DFT (PBEsol) predicts that a SnCo2Ti(1 1 0) slab [P4/mmm] (t_film = 8.7 Å) (remark: doubtful) has a largest atomic spin magnetic moment of 0.269 μB.

DFT (PBEsol) gives BiIn2LiSeS [Imm2] a Debye temperature Θ_D from the average sound velocity of 170.7 K.

PET-OMAD-S (machine-learned potential) gives Zn4CdSe4Te [I-4m2] an elastic stiffness coefficient c44 of 31.75 GPa, a ν_VRH of 0.319, a polycrystalline longitudinal sound velocity of 3.991 km/s, a polycrystalline transverse sound velocity of 2.058 km/s and a Debye temperature Θ_D from the average sound velocity of 236.0 K.

hybrid DFT (HSE06) gives the (110) surface of Hf4MoPd3 [P4/mmm] (9.2 Å film) an electron work function of 3.98 eV.

DFT (PBEsol) gives substitutional La on the Hf site (La_Hf) (site 3 of 3) in TiHf3O8 [Pm] (1-in-12 replacement) a total magnetic moment per cell of 0.982 μB and a largest atomic spin magnetic moment of 0.171 μB.

DFT (r2SCAN) gives In7GaP7Sb [Cm] a unit cell dimension a of 27.52 Å, a unit-cell edge length b of 4.190 Å and a lattice constant c of 7.270 Å.

DFT (PBEsol) gives the (010) surface of BaSnBi2 [Cmcm] (12.3 Å film) a near-Fermi-level density of states (DOS, window half-width ≈ 0.2 eV) of 0.397 states/eV per atom.

hybrid DFT (HSE06) predicts that PtCu2Ni4 [P-1] (remark: doubtful: it includes the strain energy of another functional's geometry) has an energy relative to the composition-weighted average of PtNi6 and PtCu6 in their R-3 forms of 40.30 meV/atom.

PBEsol+DMFT predicts that an Al2CuCo(1 1 0) slab [Fm-3m] (t_film = 8.2 Å) has a calculated electronic band gap of 0.00 eV.

DFT (r2SCAN) predicts that neutral In on the Cd site (In_Cd) in spinel In2CdSe4 (28-atom simulation cell) has a mean outward relaxation of the nearest neighbours around the defect of -0.013 Å and a maximum host-atom displacement of 0.040 Å.

DFT (PBEsol) predicts that substitutional P on the O site (P_O) (site 2 of 3) in WBa2O3F4 [Cc] (1-in-12 replacement) has a total magnetic moment per cell of 1 μB and a largest atomic spin magnetic moment of 0.341 μB.

DFT (r2SCAN) gives In8Cu2Li2As3PS8 [Pm] an effective mass of electrons of 0.09 m_e.